DFT results

Calculations on Rb₁₂Se₁₉Th₆ (Cm) with HSE06 yield a computed least direct gap of 2.97 eV and a computed band gap with spin-orbit coupling of 2.93 eV. With r²SCAN with the gap of HSE06, with independent particles, we obtain for O₆Y₃Zr (R3̄) a film's extinction coefficient k at 365 nm of 0.07 and a film's refractive index n at 365 nm of 1.98. Calculations on LuAu3In2 (P-3m1) with r²SCAN yield a volume of 20.4 Å³ per atom. With r²SCAN+rVV10, we obtain for KWO3 (Pm-3m) an energy of formation of -2.39 eV per atom. Calculations on Ag₄AsS₆Sb (Cm) with r²SCAN yield a computed band gap of 1.12 eV. With r²SCAN, we obtain for Rh3Ir5Sb8Se6S2 (P1) a net moment of 0.00 μB per atom. With r²SCAN+rVV10, we obtain for ordered Bi₂Te₂.₅S₀.₅ (R3̄m) an energy of formation of -0.30 eV per atom. With r²SCAN+rVV10, we obtain for Cu₃KS₂ (R3̄m) a bulk modulus of 23 GPa.